First-principles data

PdSn (Pnma)
functional: PBE
net moment: 0.0 μB/atom